Within DFT-r2SCAN, Ce on Ge's site in diamond-cubic Ge (Fd-3m) is found to have a closest cerium–germanium distance, charge state +1 of 2.76 Å, a Ce dopant offset from the lattice site at q = +1 of 1.24 Å, a closest cerium–germanium distance, charge state -1 of 2.79 Å and a Ce dopant offset from the lattice site at q = -1 of 1.17 Å.